First-principles data

compound	space group	case	theory	result
NaHgSbSe3	P213	-	r²SCAN+rVV10	ρ 5.27 g/cm³; E_compound − E_competing phases 59 meV/atom; cohesive energy of the solid 2.66 eV/atom
LiMoP	F-43m	-	r2SCAN meta-GGA	enthalpy of formation -0.27 eV/atom
LiBeCl3	No. 12	-	time-dependent LDA	main EELS peak energy (TDDFT) 21.0 eV
CsLuF4	No. 14	gap: own, wavelength: 589, thickness: 500	r²SCAN with independent particles and r²SCAN's gap, where absorption reaches 1 per μm	photon energy at α = 1 × 10⁴ cm⁻¹ 6.65 eV
ScSiB	No. 187	-	PBEsol, Reuss's bound at 300 K	BR (300 K, PBEsol) 136 GPa
La6LuIn	No. 225	-	r2SCAN meta-GGA	enthalpy of formation -0.16 eV/atom
RbAu3Se2	No. 164	carriers: electrons	HSE06 with spin-orbit coupling where it matters	CBM effective mass 0.45 m₀
Hg5O2	No. 2	temperature: 600, doping: 20	r2SCAN meta-GGA	conductivity effective mass at an electron concentration of 10²⁰ cm⁻³ and 600 K 0.25 m₀; Nv*K* for electrons (n = 10²⁰ cm⁻³, T = 600 K) 1.2; hole conductivity effective mass m*c (p = 10²⁰ cm⁻³, T = 600 K) 0.86 m₀; p-type Fermi surface complexity factor Nv*K* at 10²⁰ cm⁻³ and 600 K 5.7; (S²σ)_max for hole doping along the highest-PF axis (CRTA, τ = 10 fs, T = 600 K) 93.3 μW/(cm K²)
ZnSb2	No. 136	-	HSE06 hybrid DFT	calculated lowest direct bandgap 1.00 eV
VRuB3	No. 63	-	r2SCAN meta-GGA	volume 8.6 A^3/atom
Sc2SbO2	No. 139	-	r²SCAN+rVV10	energy width ΔE of the transparent range above the lowest plasmon resonance 0.00 eV; bandwidth of hyperbolic dispersion 1.54 eV; chroma 9; lightness L* 58; a* -5; b* (yellowness/blueness) -7
Ca2Mg2In	I4/mmm	-	r2SCAN meta-GGA	enthalpy of formation -0.27 eV/atom
La3Ru2Ge3	No. 63	-	r2SCAN meta-GGA	volume 23.0 A^3/atom
Pt3PbP	No. 99	-	isotropic Eliashberg theory in PBEsol	superconducting critical temperature Tc from the isotropic Eliashberg equations 5.7 K
KBiTi2O6	No. 146	-	HSE06 hybrid DFT	enthalpy of formation -2.48 eV/atom
filled skutterudite CeRu4P12	-	-	r2SCAN meta-GGA	ρ 5.80 g/cm³; E_compound − E_competing phases -16 meV/atom; cohesive energy of the solid 4.88 eV/atom